Calculations on hexagonal Pb$_2$GeSn (space group P$\bar{6}$m2, #187) with r2SCAN yield a ΔH$_f$ of 0.2 eV per atom.